Ag<sub>2</sub>GeIn in Cmcm, no. 63 | r2SCAN meta-GGA | average volume per atom 20.4 Å³ per atom
Ag<sub>4</sub>Cr<sub>5</sub>Se<sub>16</sub>V<sub>3</sub> in P2/m, no. 10 | r2SCAN+rVV10 | average volume per atom 21.5 Å³ per atom